First-principles data

* O₄Sc₂Zn spinel, (001) plane strained biaxially by -1%: rev-vdW-DF2 calculated band gap E_g 3.06 eV
* TaMoS4, sheet, +0.5% uniaxial strain in its plane, at right angles to a shortest lattice vector: PBE calculated band gap E_g 0.00 eV
* LiAgB2C2 [P-3m1]: PBEsol calculated band gap E_g 0.00 eV
* FeIP [Pmn2₁], using the FeAsI cell parameters: GW (G₀W₀@PBEsol) calculated band gap E_g 0.37 eV
* Ag₂As₂Ce [P3̄m1]: PW91 calculated band gap E_g 0.41 eV
* Cs2PdI2F4 [C2/m], +1.2% biaxial strain in the (010) plane: GLLB-SC calculated band gap E_g 1.76 eV
* CdFe₂O₈Sb₂Sr₂ [I4/mmm]: optB86b-vdW+U calculated band gap E_g 0.00 eV
* MgPbSSe [P3m1]: TPSS calculated band gap E_g 1.19 eV
* Ga₈S₃Se₃Te₂ [P3m1]: PBE+D3(BJ) calculated band gap E_g 0.55 eV
* N₅Ta₃Ti₂ [R3̄m], at a pressure of 20 GPa: r²SCAN+SOC calculated band gap E_g 0.00 eV
* Ba₃Hf₂O₉Sn [Cmmm], at a pressure of 10 GPa: LDA calculated band gap E_g 4.22 eV
* PdAu3In [P3m1]: SCAN calculated band gap E_g 0.00 eV
* AsGaInN [Pm]: r²SCAN+rVV10 calculated band gap E_g 0.00 eV
* disilicon dinitride oxide [Cmc2₁], (010) plane strained biaxially by +3.6%: HSE06@PBE calculated band gap E_g 5.81 eV
* GeLa₂O₆Pb [I4/m]: PBE calculated band gap E_g 1.64 eV
* PdSiTi [F4̄3m]: GW (G₀W₀@PBE) calculated band gap E_g 1.03 eV